DFT results

## zero-bias junction of FE Hf<sub>0.5</sub>Zr<sub>0.5</sub>O<sub>2</sub>(001) (Pca2_1) with Ti-terminated TiN(111) on both sides, 8 cation planes thick, ordered alloy, rock-salt TiN strained to fit the film, abrupt single-domain model, polarization counted from cubic fluorite, with Zr in place of all the outermost cations at its top interface, polarized away from the top interface
RPBE on r²SCAN+rVV10 geometries results
remark: the same calculation in HSE06 missed its lab check; the film became distorted at an interface
electron barrier Φ<sub>e</sub> at the interface with negative bound polarization charge: 0.88 eV
electron barrier height for polarization directed toward the interface: 0.32 eV
hole Schottky barrier height with polarization pointing away from the interface: 3.24 eV
Φ<sub>p</sub> (P pointing toward the interface): 3.81 eV

## a-In-Ga-O (In:Ga = 1:1) containing an H_i defect, independent structural model 4 with 180 atoms
HISS + transition-state theory with r²SCAN prefactors results
remark: a learned potential made the glass; the activation energy is too high, to judge by measurements
effective activation energy of defect diffusion, charge state +1, 100 to 400 °C: 1.34 eV
log10 of the pre-exponential factor of the diffusion coefficient in cm²/s, q = +1, from 100 to 400 °C: -1.4

## Mo(110)/a-Al<sub>2</sub>O<sub>3</sub>/Mo(110) stack with 6.2 extra O atoms per nm², O atom (bonded to 3 Mo at 2.07 to 2.18 Å; 3.3 Å from the defect's centre; 1.3 Å outside the electrode's outer plane) at Ti on Al's site (2.3 Å into the amorphous Al2O3 from the electrode's outer plane) in a stack
PBEsol ΔSCF on r²SCAN geometries results
remark: atoms' shifts narrowly missed their lab check; one small model of the interface; the stack has a lower, rebuilt form; includes a wider rearrangement of the stack; atoms move off their sites
O 1s core-level shift relative to the same atom in the defect-free structure: -0.37 eV
initial-state part of the defect-induced O 1s BE shift (same atom, with vs. without the defect): 1.16 eV
O 1s chemical shift due to final-state effects, relative to the same atom in the defect-free system: -1.53 eV

## gas-phase dissociative ionization e⁻ + Ti(SiH3)(NMe2)3 → Ti(SiH3)(NMe2)2 + NMe2⁺ (rearranged) + 2 e⁻
ωB97M-V//ωB97X-D3(BJ) results
remark: not checked against measurements
thermochemical threshold E<sub>th</sub>(0 K): 9.22 eV